{"formula": "short-circuited capacitor of wurtzite Al₀.₆₇Sc₀.₃₃N (0001) between a Pt(111) bottom electrode and a W(110) top electrode", "case": "8 cation planes thick, ordered alloy with zigzag chains of the rarer cation, fcc Pt and bcc W strained to fit the film, abrupt single-domain model, polarized toward the top interface, at the interface that the polarization points toward", "xc": "r²SCAN+rVV10", "remark": "not checked against measurements; an electrode reconstructed", "areal density of contacts from the film's N to the electrode's W [per nm²]": 1.2, "shortest length of contacts from the film's N to the electrode's W [Å]": 2.62, "mean length of contacts from the film's N to the electrode's W [Å]": 2.62, "areal density of contacts from the film's Al to the electrode's W [per nm²]": 20.5, "shortest length of contacts from the film's Al to the electrode's W [Å]": 2.75, "mean length of contacts from the film's Al to the electrode's W [Å]": 3.05}